Calculated properties

Formula; Symmetry; Method; Result
ScGa7N8; Cm; r2SCAN; "electron effective mass at 18° from the a axis 0.21 m_0; conduction-band effective mass along b 0.21 m_0; electron m* at 18° relative to the a–b plane normal 0.22 m_0"
Pd12Pt3Zn; P4/mmm; r2SCAN; V/N 14.9 Å³/atom
SrPdBi; Pnma; r²SCAN+rVV10; "reflectivity at 450 nm 40 %; reflectivity at 550 nm 36 %; reflectivity at 633 nm 29 %; reflectivity at 650 nm 29 %"
ZrTiCu4; P4/mmm; r2SCAN; "EFG tensor eigenvalue Vzz for Zr 3.94 ×10²¹ V/m²; asymmetry parameter of the electric field gradient at Zr 0.00; magnitude of e²qQ/h at the Zr site 16.8 MHz; maximum zirconium nuclear quadrupole resonance (NQR) frequency 5.03 MHz; EFG tensor eigenvalue Vzz for Ti 2.58 ×10²¹ V/m²; asymmetry parameter of the electric field gradient at Ti 0.00"
Ba2Pd6SnB; R-3m; r2SCAN; interband ε2 averaged over 800–2500 nm 30
MnF2·2H2O; C2/m; r²SCAN+U+rVV10; "magnitude of e²qQ/h at the O site 9.09 MHz; maximum oxygen nuclear quadrupole resonance (NQR) frequency 2.55 MHz; EFG tensor eigenvalue Vzz for H 3.49 ×10²¹ V/m²; asymmetry parameter of the electric field gradient at H 0.14; magnitude of e²qQ/h at the H site 0.241 MHz; maximum hydrogen nuclear quadrupole resonance (NQR) frequency 0.189 MHz"
C15H23NO5; P1; r²SCAN+rVV10; "shear elastic modulus 7.3 GPa; tensile modulus 18.7 GPa; ν 0.27; crystallographic density Dx 1.37 g/cm^3; bulk modulus 12.6 GPa; universal anisotropy index A^U 1.1"
YNbPd2Sn2; Pmn21; r2SCAN; "pressure coefficient of the band gap dE_g/dP 6.0 meV/GPa; computed ∂Eg/∂(ln V) -0.70 eV; computed slope of the minimum direct gap vs. ln(V/V0) -0.56 eV; bulk modulus 115 GPa"
Ba8Au2In; C2/m; r2SCAN; V/N 45.1 Å³/atom
C16H17NO; P21; r²SCAN+rVV10; "E_above_hull 181 meV per atom; crystal binding energy relative to isolated atoms 4.94 eV per atom; crystallographic density Dx 1.32 g/cm^3"
CsNaBaBr4; P21/m; r²SCAN+rVV10; "electron occupation of the 5p subshell per cesium atom 6.0; DOS-weighted average of E − E_VBM over occupied Cs 5p states -6.78 eV; electron occupation of the 5p subshell per barium atom 6.0; DOS-weighted average of E − E_VBM over occupied Ba 5p states -11.38 eV; electron occupation of the 4p subshell per bromine atom 5.8; DOS-weighted average of E − E_VBM over occupied Br 4p states -1.06 eV"
NdIrGe; Pnma; r2SCAN; "EFG tensor eigenvalue Vzz for Ge 5.99 ×10²¹ V/m²; asymmetry parameter of the electric field gradient at Ge 0.07; magnitude of e²qQ/h at the Ge site 28.4 MHz; maximum germanium nuclear quadrupole resonance (NQR) frequency 4.73 MHz"
Cu3Fe(PO4)4; Pm; r²SCAN+U; V/N 12.4 Å³/atom
Sm3OsO7; Cmcm; r2SCAN; "Pugh's ductility index (B/G) 1.82; longitudinal sound velocity vL 5.52 km s⁻¹; sound velocity vT (shear mode) 3.11 km s⁻¹; average acoustic velocity 3.46 km s⁻¹; characteristic Debye temperature Θ 432 K; amorphous limit of the lattice thermal conductivity 1.2 W/mK"
Cs2AmBr5; Pnma; r²SCAN+rVV10; net magnetic moment μ 0.75 μB/atom
TmTi2Ga4; I4/mmm; r2SCAN; ⟨μ_spin(Ti)⟩ including induced moments 0.87 Bohr magnetons